crystal & case & method & remark & result \\
\hline
bond cleavage in CH3CH2I* yielding CH2CH2I* and H* on the (0001) facet of Ru after preadsorption of 1.9 C5H4Et per nm² & 1.59 nm² cell & harmonic transition-state theory on RPBE//rev-vdW-DF2 & any barrier to entering the layer is left out; the saddle is mainly another motion than the bond's breaking; may be too fast, as any rise to the separated fragments isn't counted; a reactant or product has no intact minimum; further bonds break past the saddle & log10(reaction probability per collision from the gas) at 300 °C, site blocking by the layer ignored -3.3 \\
amorphous In-Zn-O with In:Zn = 2:1 & O atom (bonded to 1 In and 3 Zn at 1.95 to 2.29 Å), defect-free, quenched sample 2 & r2SCAN meta-GGA & such values missed their lab check; a learned potential made the glass & C_Q (e²qQ/h) of ¹⁷O -2.57 MHz; electric-field-gradient (EFG) asymmetry η 0.62 \\
tetragonal (P42/nmc) ZrO2 with Si on 6.25% of the cation sites & clamped to the polar phase's (111) plane at -1% biaxial strain, in its own lowest orientation, one quasi-random Zr30Si2O64 cell & HSE06 on r2SCAN+rVV10 geometries & not checked against measurements & calculated band-gap energy (counting any defect levels) 5.73 eV \\
amorphous InGaZnO4 & O atom (bonded to 2 In and 2 Zn; 3.13 Å from the defect) at an O vacancy holding one H (charge -1; as H on metal; the missing O was bonded to 3 In and 1 Zn; nearest metals Zn at 1.7 Å, In at 2.0 Å, In at 2.3 Å, In at 2.3 Å and Zn at 3.0 Å) & LAK on r2SCAN geometries & such values missed their lab check; a learned potential made the glass; it may ionize in a larger cell; metals trap two of the electrons, and in HSE06 such forms are almost never as stable as charge +1 & C_Q (e²qQ/h) of ¹⁷O -2.79 MHz \\